Simulation summary

| Compound | Space group | Method | N(E) within ~0.4 eV of EF [states/eV per atom] |
|---|---|---|---|
| NiZnAl₄ | I4₁/amd | BEEF-vdW | 0.316 |